Relaxed structures from a DFT study of Al on Si's site next to interstitial F in SiC (P63mc)

They can include metastable forms and reference structures, such as a clean host or a free molecule. Learned potentials proposed many of the starting structures, and made any amorphous part.

A periodic cell (AlC80FSi79), relaxed in HSE06:
161
Lattice="-6.1457 10.6446 0 7.6821 -2.6612 -10.0564 -12.2914 -5.3223 0" pbc="T T T"
Si -1.534 -2.655 -10.054
Si -3.077 -0.004 -10.051
Si 0.004 0.003 -10.055
Si -4.604 2.663 -10.054
Si -1.538 2.653 -10.055
F -10.666 2.328 -9.109
C -6.142 -5.327 -8.18
C -3.075 -5.332 -8.18
C -7.685 -2.657 -8.173
C -4.615 -2.664 -8.177
C -1.537 -2.659 -8.17
C 1.537 -2.661 -8.173
C 4.626 -2.662 -8.177
C -9.23 0.027 -8.169
C -6.154 0.004 -8.171
C -3.076 0 -8.168
C 0.001 0.003 -8.172
C 3.078 -0.001 -8.172
C -7.702 2.662 -8.162
C -4.611 2.664 -8.17
C -1.536 2.664 -8.17
C 1.537 2.672 -8.169
C -6.148 5.319 -8.171
C -3.07 5.324 -8.181
C 0.012 5.349 -8.18
C -10.753 2.66 -7.721
Si -3.077 -3.55 -7.557
Si -4.618 -0.889 -7.55
Si -1.53 4.442 -7.557
Si -3.069 7.098 -7.557
Si -4.609 -6.137 -7.467
Si -0.001 -3.552 -7.549
Si -6.153 -3.547 -7.548
Si -7.692 -0.884 -7.545
Si -1.535 -0.884 -7.545
Si 1.536 -0.885 -7.547
Si 4.615 -0.89 -7.545
Si -6.147 1.779 -7.542
Si -3.076 1.777 -7.545
Si 0.002 1.776 -7.546
Si 3.072 1.777 -7.549
Si -7.684 4.434 -7.534
Si -4.608 4.438 -7.544
Si 1.536 4.451 -7.54
Si -9.148 1.742 -7.382
Si -0.069 7.066 -7.41
C -7.673 -6.218 -5.655
C -6.152 -3.556 -5.654
C -3.086 -3.559 -5.67
C -9.219 -3.547 -5.661
C -4.621 -0.894 -5.664
C -1.537 -0.886 -5.654
C 1.535 -0.886 -5.655
C -3.075 1.774 -5.659
C 0 1.775 -5.654
C -4.608 4.437 -5.652
C -1.534 4.441 -5.666
C -6.148 7.093 -5.663
C -3.064 7.094 -5.669
C -10.755 -0.871 -5.649
C -7.686 -0.891 -5.649
C -12.316 1.76 -5.557
C -6.143 1.776 -5.646
C -10.755 4.442 -5.595
C -7.683 4.432 -5.638
C -9.183 1.757 -5.537
Si -1.551 -2.672 -5.064
Si -3.087 -0.005 -5.054
Si 3.083 -0.004 -5.053
Si -1.538 2.671 -5.054
Si 1.538 2.674 -5.051
Si -4.599 7.975 -5.062
Si -6.153 -5.32 -5.007
Si -7.684 -2.666 -5.029
Si -4.616 -2.667 -5.037
Si -12.297 -0.015 -4.996
Si -9.211 -0.019 -4.986
Si -6.149 -0.002 -5.029
Si -0.001 0.001 -5.024
Si -13.844 2.663 -4.997
Si -10.752 2.654 -4.975
Si -7.657 2.666 -4.981
Si -4.605 2.663 -5.028
Si -9.212 5.326 -5.007
Si -6.143 5.324 -5.027
Si -3.07 5.324 -5.036
C -9.192 -5.332 -3.182
C -4.615 -2.667 -3.151
C -10.749 -2.634 -3.181
C -3.102 -0.01 -3.183
C -1.54 2.685 -3.182
C -7.713 7.958 -3.2
C -4.582 7.963 -3.198
C -7.684 -2.665 -3.141
C -12.292 -0.007 -3.122
C -9.217 -0.006 -3.115
C -6.153 -0.002 -3.144
C -0.001 -0.002 -3.11
C -13.834 2.664 -3.123
C -10.755 2.659 -3.107
C -7.669 2.668 -3.11
C -4.607 2.662 -3.141
C -12.291 5.32 -3.129
C -9.217 5.317 -3.13
C -6.142 5.324 -3.14
C -3.069 5.323 -3.149
Si -10.675 -4.39 -2.581
Si -1.615 0.929 -2.579
Si -6.148 8.767 -2.61
Si -7.676 -4.438 -2.505
Si -12.291 -1.781 -2.518
Si -9.214 -1.773 -2.501
Si -6.148 -1.777 -2.514
Si -3.076 -1.779 -2.535
Si -13.83 0.886 -2.505
Si -10.756 0.88 -2.494
Si -7.68 0.887 -2.499
Si -4.619 0.884 -2.514
Si -12.295 3.548 -2.495
Si -9.215 3.547 -2.493
Si -15.371 3.551 -2.52
Si -6.135 3.554 -2.497
Si -3.072 3.555 -2.515
Si -10.753 6.207 -2.508
Si -7.684 6.203 -2.51
Si -4.6 6.207 -2.515
C -6.149 8.684 -0.799
C -10.626 -4.357 -0.742
Al 0.001 -0.01 -0.749
C -1.657 0.957 -0.731
C -12.29 -1.78 -0.631
C -9.211 -1.758 -0.613
C -6.147 -1.776 -0.624
C -13.828 0.889 -0.619
C -10.758 0.884 -0.61
C -7.683 0.892 -0.614
C -4.626 0.881 -0.621
C -12.294 3.548 -0.61
C -9.222 3.541 -0.61
C -15.372 3.553 -0.63
C -6.139 3.552 -0.612
C -3.072 3.562 -0.623
C -13.813 6.203 -0.614
C -10.75 6.207 -0.62
C -7.695 6.19 -0.617
C -4.593 6.2 -0.62
C -9.216 8.869 -0.642
Si -10.747 -2.669 -0.026
Si -7.683 -2.665 -0.001
Si -12.295 -0.006 -0.005
Si -6.152 -0.001 -0.002
Si -3.068 0.003 -0.026
Si -13.837 2.665 -0.002
Si -4.603 2.659 -0.003
Si -1.54 2.653 -0.026
Si -15.373 5.331 -0.016
Si -6.142 5.329 -0.001
Si -3.072 5.322 -0.002
Si -10.751 7.984 -0.01
Si -7.671 7.98 -0.039
Si -4.625 7.984 -0.032

A periodic cell (AlC80FSi79, charge -2), relaxed in HSE06:
161
Lattice="-6.1457 10.6446 0 7.6821 -2.6612 -10.0564 -12.2914 -5.3223 0" pbc="T T T"
Si -7.681 -2.662 -10.052
Si -4.614 -2.665 -10.053
Si -1.536 -2.667 -10.052
Si 1.534 -2.661 -10.053
Si -3.077 -0.001 -10.051
Si 0.001 -0.001 -10.054
Si 3.075 0.001 -10.055
Si 6.144 -0.003 -10.055
Si -4.609 2.669 -10.051
Si -1.532 2.661 -10.054
Si 1.544 2.662 -10.052
Si -3.071 5.325 -10.055
Si 0.007 5.323 -10.053
Si 0.002 -5.325 -10.045
Si -9.217 -0.008 -10.043
Si -6.153 0.002 -10.049
C -10.91 2.664 -8.265
C -7.528 2.666 -8.26
C -6.153 -5.316 -8.174
C -3.075 -5.24 -8.229
C -7.674 -2.671 -8.168
C -4.618 -2.652 -8.17
C 1.526 -2.656 -8.169
C 4.568 -2.66 -8.172
C -1.532 -2.649 -8.168
C -9.22 -0.085 -8.201
C -6.143 -0.009 -8.168
C -3.072 -0.001 -8.167
C -0.002 0 -8.169
C 3.07 0 -8.171
C 1.531 2.648 -8.169
C -4.569 2.663 -8.166
C -1.525 2.657 -8.169
C -6.136 5.335 -8.167
C -3.071 5.324 -8.17
C -0.005 5.309 -8.172
Si -3.077 -3.534 -7.559
Si -6.125 1.779 -7.565
Si -0.023 7.1 -7.568
Si -4.593 -6.239 -7.547
Si -6.148 -3.559 -7.544
Si -0.004 -3.552 -7.541
Si -7.7 -0.888 -7.549
Si -4.618 -0.887 -7.544
Si -1.536 -0.886 -7.542
Si 1.535 -0.885 -7.543
Si 4.612 -0.885 -7.546
Al -9.22 1.791 -7.542
Si -3.059 1.776 -7.543
Si 0.006 1.771 -7.543
Si 3.075 1.775 -7.546
Si -7.701 4.409 -7.545
Si -4.612 4.438 -7.542
Si -1.532 4.434 -7.546
Si 1.552 4.433 -7.549
Si -3.088 7.1 -7.544
F -9.22 3.526 -6.928
C -9.221 -3.548 -5.652
C -3.075 -3.543 -5.657
C -4.613 -0.888 -5.652
C -1.539 -0.887 -5.651
C 1.533 -0.883 -5.652
C -12.3 1.773 -5.659
C -6.139 1.774 -5.655
C -3.07 1.774 -5.651
C -0.001 1.771 -5.651
C -1.533 4.435 -5.655
C -3.076 7.098 -5.652
C -7.696 -6.206 -5.649
C -6.154 -3.544 -5.648
C -10.756 -0.897 -5.647
C -7.685 -0.892 -5.648
C -4.597 4.439 -5.647
C -10.815 4.464 -5.608
C -7.624 4.466 -5.606
C -6.14 7.106 -5.647
C -9.221 1.71 -5.507
Si -6.167 -5.312 -5.008
Si -7.682 -2.655 -5.034
Si -4.612 -2.664 -5.034
Si -1.54 -2.665 -5.034
Si -12.285 0.005 -5.039
Si -9.22 -0.016 -4.99
Si -6.153 0.004 -5.038
Si -3.078 -0.002 -5.035
Si -0.003 -0.001 -5.029
Si 3.069 0.003 -5.029
Si -10.749 2.649 -5.012
Si -7.69 2.65 -5.012
Si -4.613 2.662 -5.034
Si -1.536 2.664 -5.036
Si 1.535 2.661 -5.029
Si -9.22 5.32 -5.029
Si -6.123 5.334 -5.007
Si -3.065 5.323 -5.033
Si -4.608 7.988 -5.031
Si -1.532 7.984 -5.034
C -3.08 -0.002 -3.152
C -1.538 2.665 -3.157
C -9.22 -5.321 -3.144
C -10.756 -2.666 -3.143
C -7.682 -2.66 -3.149
C -4.611 -2.662 -3.144
C -12.29 0.001 -3.148
C -9.22 -0.028 -3.103
C -6.149 0 -3.145
C -0.005 -0.002 -3.147
C -13.828 2.662 -3.145
C -10.768 2.663 -3.115
C -7.67 2.663 -3.116
C -4.607 2.663 -3.144
C -12.301 5.327 -3.127
C -9.218 5.324 -3.134
C -6.131 5.329 -3.125
C -3.067 5.324 -3.147
C -7.684 7.981 -3.147
C -4.608 7.984 -3.149
Si -10.758 -4.438 -2.505
Si -7.68 -4.427 -2.513
Si -12.293 -1.773 -2.52
Si -9.215 -1.785 -2.499
Si -6.148 -1.774 -2.515
Si -3.073 -1.776 -2.515
Si -13.823 0.889 -2.515
Si -10.752 0.883 -2.505
Si -7.686 0.883 -2.506
Si -4.613 0.887 -2.517
Si -1.545 0.891 -2.527
Si -15.364 3.547 -2.514
Si -9.219 3.545 -2.509
Si -3.071 3.549 -2.516
Si -12.296 3.551 -2.501
Si -6.141 3.551 -2.503
Si -10.756 6.208 -2.51
Si -7.678 6.207 -2.51
Si -4.6 6.21 -2.508
Si -6.145 8.866 -2.515
C -1.556 0.898 -0.659
C -10.757 -4.438 -0.624
C -12.299 -1.77 -0.638
C -9.21 -1.779 -0.622
C -6.143 -1.771 -0.624
C -13.826 0.888 -0.624
C -10.757 0.884 -0.613
C -7.682 0.886 -0.615
C -4.615 0.889 -0.626
C -15.364 3.541 -0.635
C -9.219 3.547 -0.615
C -6.142 3.548 -0.614
C -3.074 3.55 -0.627
C -12.295 3.552 -0.611
C -13.812 6.223 -0.646
C -10.748 6.211 -0.62
C -7.678 6.207 -0.62
C -4.603 6.203 -0.632
C -9.216 8.872 -0.624
C -6.145 8.861 -0.638
Si -10.757 -2.652 -0.01
Si -3.075 0.006 -0.001
Si -0.028 -0.003 -0.01
Si -15.339 5.321 -0.005

A periodic cell (AlC80FSi79), relaxed in DD-r2SCAN (15.1% exact exchange):
161
Lattice="-6.1389 10.6329 0 7.6736 -2.6582 -10.0476 -12.2778 -5.3164 0" pbc="T T T"
Si -1.532 -2.652 -10.045
Si -3.074 -0.003 -10.043
Si 0.003 0.003 -10.046
Si -4.599 2.66 -10.046
F -10.657 2.334 -9.108
C -6.136 -5.321 -8.174
C -3.073 -5.326 -8.174
C -7.677 -2.653 -8.167
C -4.61 -2.66 -8.171
C -1.535 -2.656 -8.164
C 1.535 -2.657 -8.167
C 4.621 -2.658 -8.171
C -9.22 0.028 -8.163
C -6.148 0.005 -8.165
C -3.073 0.001 -8.162
C 0.001 0.004 -8.166
C 3.074 0 -8.165
C -7.694 2.66 -8.156
C -4.606 2.662 -8.164
C -1.534 2.661 -8.164
C 1.534 2.669 -8.163
C -6.142 5.314 -8.165
C -3.067 5.319 -8.174
C 0.011 5.344 -8.174
C -10.742 2.659 -7.712
Si -3.074 -3.545 -7.551
Si -1.529 4.437 -7.551
Si -3.066 7.091 -7.551
Si -4.605 -6.129 -7.461
Si -6.147 -3.542 -7.542
Si -0.001 -3.547 -7.543
Si -7.684 -0.883 -7.539
Si -4.613 -0.887 -7.544
Si -1.534 -0.882 -7.538
Si 1.534 -0.883 -7.541
Si 4.609 -0.889 -7.539
Si -6.141 1.778 -7.536
Si -3.073 1.775 -7.539
Si 0.001 1.775 -7.539
Si 3.068 1.776 -7.543
Si -7.677 4.43 -7.528
Si -4.603 4.433 -7.539
Si 1.534 4.446 -7.534
Si -9.139 1.741 -7.379
Si -0.068 7.059 -7.406
C -7.665 -6.21 -5.65
C -3.082 -3.554 -5.666
C -9.209 -3.543 -5.656
C -4.616 -0.892 -5.659
C 1.533 -0.884 -5.651
C -3.072 1.773 -5.654
C -1.532 4.437 -5.661
C -6.141 7.086 -5.659
C -3.062 7.086 -5.665
C -6.145 -3.551 -5.649
C -10.744 -0.87 -5.645
C -7.678 -0.889 -5.645
C -1.536 -0.885 -5.649
C -12.303 1.759 -5.555
C -6.137 1.774 -5.642
C 0 1.773 -5.649
C -10.743 4.439 -5.591
C -7.675 4.428 -5.634
C -4.603 4.432 -5.648
C -9.174 1.756 -5.536
Si -1.549 -2.669 -5.059
Si -4.594 7.966 -5.057
Si -6.146 -5.314 -5.003
Si -7.676 -2.662 -5.026
Si -4.611 -2.663 -5.033
Si -12.284 -0.014 -4.993
Si -9.202 -0.017 -4.983
Si -6.143 -0.002 -5.026
Si -3.083 -0.005 -5.049
Si -0.001 0.002 -5.019
Si 3.079 -0.003 -5.048
Si -13.829 2.661 -4.994
Si -10.741 2.652 -4.97
Si -7.65 2.664 -4.979
Si -4.601 2.66 -5.024
Si -1.537 2.668 -5.049
Si 1.536 2.672 -5.046
Si -9.202 5.32 -5.004
Si -6.136 5.318 -5.023
Si -3.067 5.318 -5.032
C -9.183 -5.325 -3.179
C -10.737 -2.631 -3.179
C -3.098 -0.009 -3.181
C -1.539 2.682 -3.18
C -7.704 7.95 -3.197
C -4.578 7.955 -3.195
C -7.676 -2.662 -3.14
C -4.611 -2.664 -3.149
C -12.279 -0.007 -3.121
C -9.207 -0.005 -3.114
C -6.147 -0.002 -3.142
C -0.001 -0.002 -3.106
C -13.819 2.662 -3.122
C -10.744 2.656 -3.106
C -7.662 2.665 -3.11
C -4.603 2.659 -3.139
C -12.278 5.315 -3.128
C -9.207 5.312 -3.128
C -6.135 5.318 -3.138
C -3.065 5.318 -3.148
Si -10.664 -4.384 -2.577
Si -1.614 0.929 -2.575
Si -6.142 8.757 -2.605
Si -7.668 -4.433 -2.504
Si -12.277 -1.778 -2.517
Si -9.204 -1.77 -2.5
Si -6.141 -1.775 -2.513
Si -3.073 -1.776 -2.533
Si -13.814 0.885 -2.504
Si -10.744 0.879 -2.492
Si -7.672 0.887 -2.498
Si -4.615 0.884 -2.512
Si -15.354 3.547 -2.519
Si -12.282 3.545 -2.494
Si -9.205 3.544 -2.492
Si -6.129 3.55 -2.496
Si -3.069 3.552 -2.513
Si -10.741 6.201 -2.506
Si -7.676 6.196 -2.509
Si -4.596 6.2 -2.514
C -6.143 8.675 -0.799
C -10.615 -4.352 -0.742
Al 0.001 -0.011 -0.748
C -1.654 0.956 -0.731
C -12.277 -1.777 -0.631
C -9.201 -1.756 -0.614
C -6.14 -1.774 -0.624
C -13.813 0.889 -0.619
C -10.746 0.884 -0.611
C -7.675 0.892 -0.615
C -4.62 0.881 -0.621
C -15.356 3.55 -0.631
C -12.28 3.545 -0.611
C -9.212 3.538 -0.61
C -6.133 3.548 -0.612
C -3.069 3.558 -0.623
C -13.798 6.196 -0.614
C -10.739 6.201 -0.62
C -7.687 6.184 -0.618
C -4.589 6.193 -0.621
C -9.206 8.86 -0.643
Si -10.736 -2.666 -0.027
Si -7.675 -2.661 -0.002
Si -12.282 -0.006 -0.005
Si -6.145 0 -0.003
Si -3.063 0.004 -0.027
Si -1.539 2.65 -0.027
Si -13.823 2.663 -0.002
Si -4.599 2.657 -0.004
Si -15.357 5.326 -0.017
Si -9.21 5.309 0.001
Si -6.136 5.323 -0.002
Si -3.069 5.316 -0.003
Si -10.739 7.976 -0.011
Si -7.662 7.972 -0.04
Si -4.621 7.975 -0.033

A periodic cell (AlC80FSi79, charge -2), relaxed in DD-r2SCAN (15.1% exact exchange):
161
Lattice="-6.1389 10.6329 0 7.6736 -2.6582 -10.0476 -12.2778 -5.3164 0" pbc="T T T"
Si 0.001 -5.32 -10.036
Si -7.674 -2.659 -10.044
Si -4.61 -2.662 -10.044
Si -1.535 -2.664 -10.043
Si 1.532 -2.658 -10.044
Si -9.208 -0.008 -10.033
Si -6.147 0.002 -10.04
Si -3.074 -0.001 -10.042
Si 0.001 -0.001 -10.044
Si 3.071 0.001 -10.046
Si 6.137 -0.003 -10.045
Si -4.604 2.665 -10.042
Si -1.531 2.658 -10.044
Si 1.541 2.659 -10.043
Si -3.068 5.319 -10.046
Si 0.006 5.317 -10.044
C -10.9 2.659 -8.259
C -7.519 2.662 -8.254
C -6.147 -5.31 -8.167
C -3.072 -5.233 -8.224
C -7.667 -2.668 -8.162
C 1.523 -2.653 -8.162
C 4.563 -2.657 -8.165
C -4.613 -2.649 -8.163
C -1.531 -2.646 -8.16
C -9.21 -0.082 -8.193
C -6.136 -0.009 -8.161
C -3.069 -0.001 -8.159
C -0.002 0 -8.161
C 3.066 0 -8.164
C 1.529 2.645 -8.162
C -4.564 2.66 -8.16
C -1.524 2.654 -8.162
C -6.13 5.328 -8.16
C -3.068 5.318 -8.163
C -0.006 5.303 -8.165
Si -3.074 -3.531 -7.553
Si -6.119 1.777 -7.559
Si -0.023 7.092 -7.563
Si -4.587 -6.234 -7.541
Si -6.142 -3.555 -7.537
Si -0.005 -3.549 -7.535
Si -7.692 -0.887 -7.542
Si -4.614 -0.887 -7.537
Si -1.534 -0.885 -7.535
Si 1.533 -0.885 -7.536
Si 4.607 -0.884 -7.539
Al -9.21 1.793 -7.535
Si -3.057 1.774 -7.536
Si 0.006 1.769 -7.536
Si 3.071 1.773 -7.539
Si -7.695 4.402 -7.539
Si -4.607 4.433 -7.536
Si -1.531 4.429 -7.539
Si 1.55 4.429 -7.542
Si -3.085 7.092 -7.538
F -9.21 3.522 -6.932
C -3.072 -3.539 -5.652
C -12.287 1.77 -5.654
C -6.132 1.771 -5.65
C -7.687 -6.2 -5.644
C -9.211 -3.544 -5.647
C -6.147 -3.541 -5.643
C -10.745 -0.896 -5.642
C -7.677 -0.891 -5.643
C -4.608 -0.888 -5.647
C -1.538 -0.886 -5.646
C 1.531 -0.882 -5.647
C -3.067 1.771 -5.646
C -0.002 1.769 -5.646
C -4.593 4.434 -5.642
C -1.532 4.43 -5.65
C -10.802 4.458 -5.603
C -7.617 4.46 -5.601
C -6.134 7.097 -5.642
C -3.073 7.09 -5.646
C -9.211 1.71 -5.503
Si -6.16 -5.308 -5.004
Si -7.674 -2.652 -5.029
Si -4.607 -2.661 -5.029
Si -1.538 -2.662 -5.029
Si -12.272 0.004 -5.034
Si -9.21 -0.015 -4.986
Si -6.146 0.004 -5.033
Si -3.075 -0.002 -5.03
Si -0.004 -0.001 -5.024
Si 3.065 0.002 -5.024
Si -10.737 2.645 -5.006
Si -7.682 2.646 -5.006
Si -4.608 2.658 -5.029
Si -1.535 2.66 -5.031
Si 1.533 2.658 -5.024
Si -9.21 5.314 -5.023
Si -6.118 5.327 -5.003
Si -3.063 5.317 -5.028
Si -4.604 7.978 -5.026
Si -1.531 7.975 -5.03
C -1.537 2.661 -3.154
C -9.21 -5.315 -3.142
C -10.745 -2.663 -3.14
C -7.674 -2.658 -3.146
C -4.606 -2.66 -3.141
C -12.276 0.001 -3.145
C -9.21 -0.027 -3.101
C -6.142 0 -3.142
C -3.077 -0.003 -3.149
C -0.005 -0.002 -3.145
C -13.813 2.659 -3.142
C -10.756 2.659 -3.112
C -7.662 2.66 -3.113
C -4.603 2.659 -3.141
C -12.288 5.321 -3.124
C -9.208 5.318 -3.131
C -6.125 5.323 -3.122
C -3.064 5.317 -3.144
C -7.676 7.972 -3.144
C -4.603 7.974 -3.146
Si -10.746 -4.433 -2.503
Si -7.672 -4.423 -2.51
Si -12.28 -1.771 -2.518
Si -9.206 -1.783 -2.497
Si -6.141 -1.772 -2.512
Si -3.07 -1.774 -2.513
Si -13.808 0.887 -2.512
Si -10.741 0.882 -2.502
Si -7.678 0.882 -2.503
Si -4.609 0.886 -2.515
Si -1.544 0.89 -2.524
Si -15.347 3.543 -2.511
Si -12.282 3.547 -2.499
Si -9.209 3.541 -2.506
Si -6.135 3.546 -2.501
Si -3.068 3.545 -2.514
Si -10.744 6.201 -2.508
Si -7.67 6.2 -2.508
Si -4.596 6.203 -2.505
Si -6.139 8.856 -2.513
C -1.555 0.896 -0.658
C -10.745 -4.433 -0.623
C -12.286 -1.769 -0.638
C -9.2 -1.776 -0.622
C -6.136 -1.77 -0.623
C -13.812 0.887 -0.624
C -10.745 0.883 -0.612
C -7.674 0.885 -0.614
C -4.611 0.888 -0.625
C -15.347 3.537 -0.635
C -12.282 3.547 -0.61
C -9.209 3.543 -0.614
C -6.136 3.544 -0.614
C -3.071 3.546 -0.627
C -13.796 6.216 -0.646
C -10.737 6.204 -0.619
C -7.67 6.2 -0.619
C -4.598 6.195 -0.631
C -9.207 8.862 -0.623
C -6.139 8.85 -0.637
Si -10.746 -2.649 -0.01
Si -3.073 0.006 -0.001
Si -0.029 -0.003 -0.009
Si -15.322 5.315 -0.004

A periodic cell (AlC80FSi79), relaxed in r2SCAN:
161
Lattice="-6.1558 10.6621 0 7.6947 -2.6655 -10.0771 -12.3115 -5.3311 0" pbc="T T T"
Si -1.536 -2.659 -10.075
Si -3.082 -0.003 -10.073
Si 0.004 0.004 -10.076
Si -4.612 2.668 -10.075
F -10.706 2.315 -9.137
C -6.153 -5.334 -8.198
C -3.08 -5.339 -8.198
C -7.698 -2.66 -8.191
C -4.623 -2.667 -8.195
C -1.539 -2.663 -8.188
C 1.539 -2.664 -8.191
C 4.635 -2.665 -8.194
C -9.246 0.028 -8.187
C -6.164 0.005 -8.189
C -3.081 0.001 -8.186
C 0.001 0.004 -8.19
C 3.082 0 -8.19
C -7.715 2.668 -8.18
C -4.618 2.669 -8.188
C -1.538 2.669 -8.189
C 1.539 2.677 -8.187
C -6.158 5.329 -8.189
C -3.076 5.334 -8.199
C 0.012 5.359 -8.197
C -10.772 2.669 -7.727
Si -6.163 -3.551 -7.564
Si -3.082 -3.554 -7.573
Si -0.001 -3.557 -7.565
Si -7.705 -0.885 -7.562
Si -4.625 -0.889 -7.566
Si -1.538 -0.884 -7.561
Si 1.538 -0.885 -7.563
Si 4.622 -0.891 -7.561
Si -6.158 1.783 -7.558
Si -3.081 1.781 -7.561
Si 0.001 1.78 -7.562
Si 3.077 1.781 -7.565
Si -7.697 4.442 -7.55
Si -4.616 4.446 -7.561
Si -1.533 4.45 -7.572
Si 1.538 4.459 -7.556
Si -3.074 7.11 -7.573
Si -4.617 -6.145 -7.487
Si -9.164 1.747 -7.403
Si -0.069 7.079 -7.424
C -7.687 -6.228 -5.667
C -9.234 -3.552 -5.673
C -6.162 -3.561 -5.666
C -3.09 -3.564 -5.683
C -10.773 -0.872 -5.661
C -7.699 -0.892 -5.661
C -4.628 -0.895 -5.676
C -1.54 -0.887 -5.666
C 1.537 -0.887 -5.667
C -6.154 1.779 -5.659
C -3.081 1.778 -5.671
C 0 1.778 -5.666
C -7.696 4.44 -5.651
C -4.616 4.444 -5.665
C -1.537 4.448 -5.677
C -6.158 7.105 -5.676
C -3.07 7.106 -5.682
C -12.338 1.763 -5.569
C -9.199 1.761 -5.553
C -10.773 4.45 -5.61
Si -1.554 -2.676 -5.073
Si -3.092 -0.005 -5.064
Si 3.087 -0.003 -5.062
Si -1.541 2.675 -5.063
Si 1.541 2.679 -5.06
Si -4.607 7.988 -5.072
Si -6.163 -5.328 -5.019
Si -7.697 -2.669 -5.04
Si -4.623 -2.671 -5.048
Si -12.318 -0.015 -5.007
Si -9.227 -0.017 -4.998
Si -6.159 -0.001 -5.04
Si -0.001 0.002 -5.034
Si -13.867 2.668 -5.008
Si -10.771 2.659 -4.985
Si -7.671 2.671 -4.994
Si -4.613 2.668 -5.039
Si -9.227 5.335 -5.019
Si -6.153 5.333 -5.038
Si -3.075 5.333 -5.047
C -9.208 -5.339 -3.188
C -4.623 -2.671 -3.158
C -10.767 -2.638 -3.187
C -6.164 -0.002 -3.151
C -3.107 -0.009 -3.19
C -1.543 2.69 -3.189
C -3.074 5.333 -3.157
C -7.725 7.972 -3.207
C -4.59 7.977 -3.206
C -7.697 -2.669 -3.149
C -12.313 -0.007 -3.13
C -9.233 -0.005 -3.124
C -0.001 -0.002 -3.115
C -13.857 2.669 -3.131
C -10.773 2.664 -3.116
C -7.683 2.673 -3.119
C -4.615 2.667 -3.148
C -12.311 5.33 -3.137
C -9.233 5.326 -3.138
C -6.152 5.333 -3.148
Si -10.693 -4.396 -2.583
Si -1.618 0.931 -2.582
Si -6.158 8.781 -2.614
Si -7.688 -4.445 -2.512
Si -12.311 -1.782 -2.524
Si -9.229 -1.775 -2.507
Si -6.158 -1.779 -2.52
Si -3.081 -1.781 -2.541
Si -13.853 0.888 -2.511
Si -10.774 0.882 -2.5
Si -7.693 0.89 -2.505
Si -4.627 0.886 -2.52
Si -15.396 3.557 -2.527
Si -12.315 3.555 -2.501
Si -9.23 3.553 -2.499
Si -6.146 3.56 -2.504
Si -3.077 3.562 -2.521
Si -10.771 6.218 -2.514
Si -7.697 6.213 -2.516
Si -4.608 6.217 -2.522
Al 0.001 -0.01 -0.751
C -6.159 8.697 -0.804
C -10.646 -4.365 -0.741
C -1.659 0.959 -0.733
C -12.31 -1.782 -0.633
C -9.226 -1.76 -0.616
C -6.156 -1.778 -0.626
C -13.851 0.891 -0.621
C -10.776 0.886 -0.613
C -7.696 0.894 -0.617
C -4.633 0.883 -0.623
C -9.237 3.548 -0.613
C -15.398 3.559 -0.633
C -12.314 3.555 -0.613
C -6.15 3.558 -0.615
C -3.077 3.568 -0.625
C -13.836 6.214 -0.616
C -10.768 6.218 -0.623
C -7.708 6.201 -0.62
C -4.601 6.21 -0.623
C -9.231 8.885 -0.645
Si -10.765 -2.673 -0.026
Si -7.696 -2.669 -0.002
Si -12.316 -0.005 -0.005
Si -6.161 0 -0.002
Si -3.071 0.005 -0.026
Si -13.86 2.67 -0.002
Si -4.611 2.665 -0.004
Si -1.543 2.657 -0.027
Si -15.399 5.34 -0.017
Si -9.235 5.324 0.001
Si -6.153 5.338 -0.002
Si -3.078 5.331 -0.003
Si -10.769 7.998 -0.011
Si -7.682 7.994 -0.04
Si -4.634 7.997 -0.034
